With r2SCAN+rVV10, we obtain for triclinic C$_{12}$H$_{8}$N$_{2}$O$_{4}$S$_{3}$ (P$\bar{1}$, triclinic) an electrons per atom (filled shells, C 2p) of 2.7, a band centre from the valence band top (filled shells, C 2p) of -4.78 eV, an electrons per atom (filled shells, H 1s) of 0.7, a band centre from the valence band top (filled shells, H 1s) of -5.69 eV, an electrons per atom (filled shells, O 2p) of 4.4 and a band centre from the valence band top (filled shells, O 2p) of -3.74 eV. With r²SCAN, we obtain for tetragonal Sr$_{2}$Ir$_{3}$PtSn$_{4}$ (P$\bar{4}$m2, tetragonal) an electrons per atom (filled shells, Sn 5p) of 2.8 and a band centre from the Fermi level (filled shells, Sn 5p) of -3.50 eV. With r²SCAN, we obtain for 8H perovskite NaBa$_{4}$Ru$_{3}$O$_{12}$ an electrons per atom (filled shells, Ba 5p) of 5.9, a band centre from the valence band top (filled shells, Ba 5p) of -11.33 eV, an electrons per atom (filled shells, Ru 4d) of 5.6, a band centre from the valence band top (filled shells, Ru 4d) of -4.27 eV, an electrons per atom (filled shells, O 2p) of 5.0 and a band centre from the valence band top (filled shells, O 2p) of -2.86 eV. With r2SCAN+rVV10, we obtain for triclinic C$_{3}$H$_{14}$FInN$_{2}$O$_{6}$P$_{2}$ (P$\bar{1}$, triclinic) an electrons per atom (filled shells, N 2p) of 4.0, a band centre from the valence band top (filled shells, N 2p) of -6.56 eV, an electrons per atom (filled shells, H 1s) of 0.7, a band centre from the valence band top (filled shells, H 1s) of -5.08 eV, an electrons per atom (filled shells, In 5s) of 0.5 and a band centre from the valence band top (filled shells, In 5s) of -6.01 eV. With r²SCAN, we obtain for HfTiMnRh (F-43m) an electrons per atom (filled shells, Rh 4d) of 8.2 and a band centre from the Fermi level (filled shells, Rh 4d) of -3.90 eV. With r²SCAN, we obtain for monoclinic tristrontium tungstate (P2$_{1}$/c, monoclinic) an electrons per atom (filled shells, W 5d) of 3.0, a band centre from the valence band top (filled shells, W 5d) of -3.78 eV, an electrons per atom (filled shells, O 2p) of 5.1 and a band centre from the valence band top (filled shells, O 2p) of -1.71 eV. With r²SCAN, we obtain for RbY2CuS4 (Cmcm) an electrons per atom (filled shells, Rb 4p) of 6.0, a band centre from the valence band top (filled shells, Rb 4p) of -10.64 eV, an electrons per atom (filled shells, Y 4d) of 1.8, an electrons per atom (filled shells, Cu 3d) of 9.7, a band centre from the valence band top (filled shells, Cu 3d) of -1.79 eV and an electrons per atom (filled shells, S 3p) of 4.9. With r²SCAN, we obtain for trigonal NiRh$_{2}$Pd$_{2}$ (P$\bar{3}$m1, trigonal) an electrons per atom (filled shells, Ni 3d) of 8.7, a band centre from the Fermi level (filled shells, Ni 3d) of -2.32 eV, an electrons per atom (filled shells, Rh 4d) of 8.1, a band centre from the Fermi level (filled shells, Rh 4d) of -2.90 eV, an electrons per atom (filled shells, Pd 4d) of 9.3 and a band centre from the Fermi level (filled shells, Pd 4d) of -3.10 eV.